Formula & Space group & System & Functional & Remark & Result \\
\hline
AlTi & - & (110)-oriented slab, ~8 Å thick ({100} of the parent cubic lattice) & PBEsol & - & DOS near E$_{F}$ (about ±0.2 eV) 1.116 states/eV per atom \\
CMg$_{2}$OSr & - & (11-20)-oriented slab, about 8 Å thick, orientation given in the ordered crystal's axes, with barium in place of the outermost strontium & PBEsol & - & average distance from each atom to its closest neighbor 2.158 Å; thickness between the outermost atoms 6.636 Å \\
CdHgSe2 & P3m1 & - & PW91 & doubtful: it includes the strain energy of another functional's geometry & formation energy -0.5 eV atom⁻¹ \\
BaHfTe$_{3}$ & Pnma & (100)-oriented surface, 8.0 Å thick film & PBE0@PBE & - & computed bandgap energy 2.4 eV \\
Heusler Fe$_{2}$SnTi & Fm-3m & Fe$_{\mathrm{Sn}}^{×}$ center, 32-atom supercell & PBEsol & doubtful: the moment doesn't fit the electron count, so bands are partly filled on this k-mesh & total magnetic moment per cell 4.213 μ_B; largest on-site spin moment 2.828 μ_B \\
akimotoite (MgSiO3) & R-3 & (11-20) surface, 9.4 Å film & r2SCAN & - & electron affinity 2.5 eV \\
InS & P6$_{3}$/mmc & nanosheet, 4-layer slab & LDA & - & electron affinity 5.2 eV \\
CaMgO$_{8}$Rh$_{4}$ & F-43m & - & HSE06 & doubtful: it includes the strain energy of another functional's geometry & MgRh$_{2}$O$_{4}$–CaRh$_{2}$O$_{4}$ mixing energy (Fd-3m endmembers as reference) 16.40 meV per atom \\